{"compound": "gaseous GaMe2(CF3)⁻", "system": "doublet, anion of: dimethyl(trifluoromethyl)gallium", "method": "ωB97X-D3(BJ)", "distance from the Ga centre to the nearest ligand C atom [Å]": 2.024, "longest Ga–C distance from the central atom to a ligand [Å]": 2.100, "narrowest C–Ga–C angle [°]": 105, "∠(C–Ga–C)_max [°]": 113}